First-principles data

gamma′-AlNi₃ [Pm-3m] by revTPSS -> ΔHf -0.43 eV/atom [observed: formation enthalpy = -153.1 kJ/mol]
MnFeGa intermetallic [P6₃/mmc] by r²SCAN -> ΔHf -0.10 eV/atom
MgAs₂O₆ [P-31m] by HSE -> ΔHf -1.66 eV/atom
LiLa₂RuO₆ (lithium lanthanum ruthenium oxide) [P2₁/c] by r2SCAN+rVV10 -> ΔHf -2.77 eV/atom
RbHCl₂ [I4/mcm] by r²SCAN -> ΔHf -1.45 eV/atom
Th₃TlC₂ (thorium thallium carbide) [P6₃/mmc] by r²SCAN -> ΔHf -0.42 eV/atom
ScTi₃N₄ (scandium titanium nitride) [Cmmm] by r²SCAN -> ΔHf -1.99 eV/atom
Li₅ScCl₈ (lithium scandium chloride) [Cmmm] by r²SCAN -> ΔHf -2.17 eV/atom
PbO₂ (lead oxide) [I-42d] by r²SCAN -> ΔHf -0.59 eV/atom [observed: PbO2 (P42/mnm): formation enthalpy = -270.06 kJ/mol, or -0.93299 eV/atom (298 K)]
wurtzite-stannite CdCu₂SiS₄ by HSE -> ΔHf -0.66 eV/atom
YZnGa [P63/mmc] by r²SCAN -> ΔHf -0.66 eV/atom
Zr₃SnO₈ (zirconium tin oxide) [P1] by r²SCAN -> ΔHf -3.24 eV/atom